Computed values

Calculations on a surface Ti atom (bonded to 2 H and 8 Si, and to C of the adsorbate; level with the adsorbate-free surface's top heavy atom) beside intact adsorbed Pt(MeCp)Me3 on bare C54-TiSi2(001) (coverage 0.64 per nm²) with PBEsol ΔSCF on r2SCAN+rVV10 geometries (remark: its lab check passed, but had no case like this; the thin slab distorts; the surface is metastable, as it has a lower form; partly dissociated, with a bond stretched by over 18%; its calibration, in a metal, may not carry over; at best metastable, as a reacted form is lower) yield a core-level Ti 2p3/2 binding energy (from the Fermi level, calibrated to one measured line) of 453.99 eV.
Calculations on the intermediate in the aqueous cleavage of the Si-O bond of Si(OH)-O at a corner of the prism Si6O9, on the edge between its two triangles, whose other corners bear H (a cluster model of SiO2) by F⁻ (3 further explicit waters, etchant at 1 mol/L, associative path; at this point: adduct) with B3LYP-D4/C-PCM yield a Si-O distance (bond to the leaving group) of 1.679 Å, a Si-F distance (new bond) of 1.736 Å and an angle between the new bond and the bond to the leaving group of 89 degrees.
With transition-state theory on r2SCAN+rVV10, we obtain for PH3 adsorbed on bare Si(100), with buckled dimers (p(2×2)) (1.18 nm² cell, gas at 10 Pa) a log10 of the equilibrium fractional coverage by the intact molecule, ignoring reactions (250 °C) of -0.2.
With one-shot HSE06 on r2SCAN+rVV10 orbitals and geometries, we obtain for a free-standing (100) film of 3 cation layers cut from anatase (I41/amd) TiO2 (bare) (remark: not checked against measurements; it may have no barrier to the lower form; these methods wrongly put other TiO2 phases below rutile; only metastable) an energy relative to the bulk rutile (P42/mnm) phase of 491.2 meV per cation.
Calculations on the reaction Si-O + NH3 → Si-NH2 + H-O of one molecule with one Si-O bond in borophosphosilicate glass with three B and two P to 14 Si (modelled as Si28B6P4O75) (at one 1.66 Å bond picked for a low transition state, with the attacked Si bonded to 4 O, and the leaving O to 1 P and 1 Si at an angle of 123° to the bond, with the molecule beside it, before it reacts) with r2SCAN+rVV10 (remark: the glass is a bond-switching model; other bonds change too) yield a Bader charge of the attacked Si of 3.24 e, a Bader charge of the leaving O of -1.56 e, a Bader charge of the molecule's N of -1.44 e and a Bader charge of the transferred H of 0.48 e.
With PBE0-D3(BJ)/SMD//B3LYP-D4, we obtain for the solution-phase reaction HBr + Ga(OH)$_2$(AsH$_2$)(H$_2$O) → AsH$_3$ + GaBr(OH)$_2$(H$_2$O) (solvent: water) (undissociated molecules at 1 mol/L in pure water, no explicit solvent) (remark: checked against only a few measurements) a Gibbs energy of reaction at 25 °C of -71.7 kJ/mol.
Calculations on H adatom on clean Al(111) (coverage 0.91 per nm²) with vdW-DF2 yield a shortest bond from adsorbate H to surface Al of 1.81 Å.
With scalar-relativistic PBE0, we obtain for the chromium–antimony neutral-atom pair in isolation (lowest electronic state found, head-on collision, by centre-of-mass energy) (remark: not checked against measurements) a distance of closest approach (at 1000 eV) of 0.612 Å and a distance of closest approach (at 3000 eV) of 0.4328 Å.
With transition-state theory on rev-vdW-DF2//r2SCAN+rVV10, we obtain for the reaction Cl* + SiMe3* → SiMe3Cl (ligand's removal by a reducing agent's fragment; following SiMe3Cl → SiMe3* + Cl*; the grafted Si is bonded to one Ir of the surface) on bare Ir(111) (1.02 nm² cell) (remark: not checked against measurements) a log10 of the rate constant of crossing the barrier in s⁻¹ (100 °C) of -6.0, a log10 of the rate constant of crossing the barrier in s⁻¹ (200 °C) of -2.1, a log10 of the rate constant of crossing the barrier in s⁻¹ (300 °C) of 0.5 and a log10 of the rate constant of crossing the barrier in s⁻¹ (400 °C) of 2.3.
With CCSD(T)//ωB97X-D3(BJ), we obtain for the gas-phase dissociation RuMe4 → RuMe3 + CH3 (remark: not checked against measurements) a bond dissociation energy at 0 K of 2.69 eV.
Calculations on gaseous Ru(CO)2 (name: dicarbonylruthenium) with ωB97M-V//ωB97X-D3(BJ) yield a Ru 4d share of the extra electron's orbital in the relaxed anion of 49 %, a C 2p share of the extra electron's orbital in the relaxed anion of 21 %, a O 2p share of the extra electron's orbital in the relaxed anion of 14 %, a C 2s share of the extra electron's orbital in the relaxed anion of 10 %, a share of the extra electron's orbital in the relaxed anion that lies outside the free atoms' occupied shells of 7 % and a root-mean-square radius of the extra electron's orbital in the relaxed anion of 1.9 Å.
With r2SCAN, we obtain for Al substituting for Ru at the Σ7 (321)[-111] symmetric tilt grain boundary in CsCl-type RuAl (one antisite atom per 1.00 nm²) (remark: not checked against measurements) a segregation energy from a substitutional site in bulk RuAl (negative if bound) (most stable site) of -0.60 eV.
Calculations on the gas-phase reaction Al(C2H5)Br2 → AlHBr2 + C2H4 with ωB97M-V//PBE0-D3(BJ) (remark: this method missed its lab check) yield a reaction enthalpy at 298 K of 130.9 kJ/mol.
Calculations on TiCl4 adsorbed on bare amorphous HfO2 (coverage 0.84 per nm², intact) with r2SCAN+rVV10 (remark: not checked against measurements; partly dissociated, with a bond stretched by over 18%; one small patch, and a learned potential made the glass) yield an adsorption energy (negative if bound) of -3.17 eV.
With r2SCAN-D4//ωB97M-V, we obtain for the gas-phase reaction Mo(OEt)4 → MoH(OEt)3 + MeCHO (remark: not checked against measurements; the saddle lies below the separated products) an activation enthalpy at 298 K (one step) of 110.9 kJ/mol.
Calculations on single K adatom on suspended graphene with a 555-777 divacancy (3 pentagons, 3 heptagons) (where it lands) with r2SCAN+rVV10 yield a Bader charge of K of 0.90 e, a Hirshfeld moment of K of 0.00 μB, a net spin moment of 0 μB and a shortest K-C distance of 2.93 Å.